ωB97X-D3(BJ) run on gas-phase formation of NbBrF4 and BBr2F from NbF5 and BBr3 via ligand exchange finished: length of the newly formed Nb–Br bond in the first product = 2.40 angstrom, Nb–Br Mayer bond order in the first product (new bond) = 1.13, Hirshfeld atomic charge of niobium in product 1 = 1.02 e, newly formed B–F bond distance in product 2 = 1.31 angstrom, B–F Mayer bond order in the second product (new bond) = 1.29, q_Hirshfeld(B) in product 2 = 0.20 e